Simulation summary

With r2SCAN+rVV10, we obtain for C9H5N3 in P21/c a mean Bader atomic volume of carbon of 9.7 Å^3, a mean Bader atomic volume of hydrogen of 6.4 Å^3 and a mean Bader atomic volume of nitrogen of 18.2 Å^3. Calculations on TaPu3Rb3Se8 in R-3m with r2SCAN+rVV10 yield a formation energy from the elements of -1.58 eV/atom.